Calculated properties

r2SCAN+rVV10 run on Y6Te3Se2 [R-3m] finished: states at the Fermi level per eV per atom of its element (Y 4d) = 0.64, states at the Fermi level per eV per atom of its element (Te 5s) = 0.008, states at the Fermi level per eV per atom of its element (Te 5p) = 0.063, states at the Fermi level per eV per atom of its element (Se 4p) = 0.065
r²SCAN run on LaPt2Sn2 [P21/m] finished: states at the Fermi level per eV per atom of its element (La 5d) = 0.76, states at the Fermi level per eV per atom of its element (La 4f) = 0.11, states at the Fermi level per eV per atom of its element (Pt 5d) = 0.27, states at the Fermi level per eV per atom of its element (Sn 5s) = 0.046, states at the Fermi level per eV per atom of its element (Sn 5p) = 0.39
r²SCAN run on HfMnRh2 [Fm-3m] finished: states at the Fermi level per eV per atom of its element (Hf 5d) = 0.33, states at the Fermi level per eV per atom of its element (Mn 3d) = 0.091, states at the Fermi level per eV per atom of its element (Rh 4d) = 0.20
r²SCAN run on Zr2NiGeSi [C2/m] finished: states at the Fermi level per eV per atom of its element (Zr 4d) = 1.01, states at the Fermi level per eV per atom of its element (Ni 3d) = 0.54, states at the Fermi level per eV per atom of its element (Ge 4s) = 0.012, states at the Fermi level per eV per atom of its element (Ge 4p) = 0.16, states at the Fermi level per eV per atom of its element (Si 3p) = 0.14
r²SCAN run on CaLa4Sn15 [P4/mmm] finished: states at the Fermi level per eV per atom of its element (Ca 3d) = 0.25, states at the Fermi level per eV per atom of its element (La 5d) = 0.48, states at the Fermi level per eV per atom of its element (La 4f) = 0.25, states at the Fermi level per eV per atom of its element (Sn 5s) = 0.083, states at the Fermi level per eV per atom of its element (Sn 5p) = 0.47
r²SCAN run on PtV3O9 [C2/c] finished: states at the Fermi level per eV per atom of its element (Pt 5d) = 0.46, states at the Fermi level per eV per atom of its element (V 3d) = 0.37, states at the Fermi level per eV per atom of its element (O 2p) = 0.040
r²SCAN run on LaRuSi2 [P21/m] finished: states at the Fermi level per eV per atom of its element (La 5d) = 0.51, states at the Fermi level per eV per atom of its element (La 4f) = 0.082, states at the Fermi level per eV per atom of its element (Ru 4d) = 0.47, states at the Fermi level per eV per atom of its element (Si 3p) = 0.23
r²SCAN run on La2Ir2Ga [Immm] finished: states at the Fermi level per eV per atom of its element (La 5d) = 0.56, states at the Fermi level per eV per atom of its element (La 4f) = 0.090, states at the Fermi level per eV per atom of its element (Ir 5d) = 0.42, states at the Fermi level per eV per atom of its element (Ga 4s) = 0.065, states at the Fermi level per eV per atom of its element (Ga 4p) = 0.68
r²SCAN run on TiFeSi [P-62m] finished: states at the Fermi level per eV per atom of its element (Ti 3d) = 0.61, states at the Fermi level per eV per atom of its element (Fe 3d) = 0.52, states at the Fermi level per eV per atom of its element (Si 3p) = 0.13
r²SCAN run on Sc2AlSn2 [Immm] finished: states at the Fermi level per eV per atom of its element (Sc 3d) = 0.81, states at the Fermi level per eV per atom of its element (Al 3p) = 0.22, states at the Fermi level per eV per atom of its element (Sn 5s) = 0.019, states at the Fermi level per eV per atom of its element (Sn 5p) = 0.19
r²SCAN run on Ba6Au3Sn [P21/m] finished: states at the Fermi level per eV per atom of its element (Ba 5d) = 0.68, states at the Fermi level per eV per atom of its element (Au 5d) = 0.022, states at the Fermi level per eV per atom of its element (Sn 5s) = 0.029, states at the Fermi level per eV per atom of its element (Sn 5p) = 0.73
r²SCAN run on Ca2Pd3PtSn4 [P-4m2] finished: states at the Fermi level per eV per atom of its element (Ca 3d) = 0.34, states at the Fermi level per eV per atom of its element (Pd 4d) = 0.22, states at the Fermi level per eV per atom of its element (Pt 5d) = 0.34, states at the Fermi level per eV per atom of its element (Sn 5s) = 0.053, states at the Fermi level per eV per atom of its element (Sn 5p) = 0.47
r²SCAN run on La2Rh3AgGe4 [P-4m2] finished: states at the Fermi level per eV per atom of its element (La 5d) = 0.77, states at the Fermi level per eV per atom of its element (La 4f) = 0.083, states at the Fermi level per eV per atom of its element (Rh 4d) = 0.67, states at the Fermi level per eV per atom of its element (Ag 4d) = 0.11, states at the Fermi level per eV per atom of its element (Ge 4s) = 0.035, states at the Fermi level per eV per atom of its element (Ge 4p) = 0.49
r²SCAN run on Sc5Si2S2 [Cmce] finished: states at the Fermi level per eV per atom of its element (Sc 3d) = 1.02, states at the Fermi level per eV per atom of its element (Si 3p) = 0.096, states at the Fermi level per eV per atom of its element (S 3p) = 0.040
r²SCAN run on Fe2WGa [Fm-3m] finished: states at the Fermi level per eV per atom of its element (Fe 3d) = 0.47, states at the Fermi level per eV per atom of its element (W 5d) = 0.41, states at the Fermi level per eV per atom of its element (Ga 4s) = 0.011, states at the Fermi level per eV per atom of its element (Ga 4p) = 0.13
r²SCAN run on Ca2InSn5 [Pbam] finished: states at the Fermi level per eV per atom of its element (Ca 3d) = 0.30, states at the Fermi level per eV per atom of its element (In 5s) = 0.13, states at the Fermi level per eV per atom of its element (In 5p) = 0.34, states at the Fermi level per eV per atom of its element (Sn 5s) = 0.079, states at the Fermi level per eV per atom of its element (Sn 5p) = 0.40
r²SCAN run on ZrPdAl [P63/mmc] finished: states at the Fermi level per eV per atom of its element (Zr 4d) = 0.84, states at the Fermi level per eV per atom of its element (Pd 4d) = 0.23, states at the Fermi level per eV per atom of its element (Al 3p) = 0.36
r²SCAN run on Pd8AuGa2 [C2/m] finished: states at the Fermi level per eV per atom of its element (Pd 4d) = 0.43, states at the Fermi level per eV per atom of its element (Au 5d) = 0.13, states at the Fermi level per eV per atom of its element (Ga 4s) = 0.076, states at the Fermi level per eV per atom of its element (Ga 4p) = 0.26
r²SCAN run on Sr2Au [Pnnm] finished: states at the Fermi level per eV per atom of its element (Sr 4d) = 0.53, states at the Fermi level per eV per atom of its element (Au 5d) = 0.018
r²SCAN run on ScMg4Au5 [P4/mmm] finished: states at the Fermi level per eV per atom of its element (Sc 3d) = 0.81, states at the Fermi level per eV per atom of its element (Au 5d) = 0.056
r²SCAN run on La12SnSi5 [Immm] finished: states at the Fermi level per eV per atom of its element (La 5d) = 0.86, states at the Fermi level per eV per atom of its element (La 4f) = 0.070, states at the Fermi level per eV per atom of its element (Sn 5s) = 0.004, states at the Fermi level per eV per atom of its element (Sn 5p) = 0.10, states at the Fermi level per eV per atom of its element (Si 3p) = 0.095
r²SCAN run on Zr4IrGa [I422] finished: states at the Fermi level per eV per atom of its element (Zr 4d) = 0.82, states at the Fermi level per eV per atom of its element (Ir 5d) = 0.36, states at the Fermi level per eV per atom of its element (Ga 4s) = 0.044, states at the Fermi level per eV per atom of its element (Ga 4p) = 0.16
r²SCAN run on Sr3Pt2In3 [C2/m] finished: states at the Fermi level per eV per atom of its element (Sr 4d) = 0.31, states at the Fermi level per eV per atom of its element (Pt 5d) = 0.17, states at the Fermi level per eV per atom of its element (In 5s) = 0.048, states at the Fermi level per eV per atom of its element (In 5p) = 0.56
r2SCAN+rVV10 run on ZnIrCl6 [C2] finished: states at the Fermi level per eV per atom of its element (Zn 3d) = 0.021, states at the Fermi level per eV per atom of its element (Ir 5d) = 2.43, states at the Fermi level per eV per atom of its element (Cl 3p) = 0.37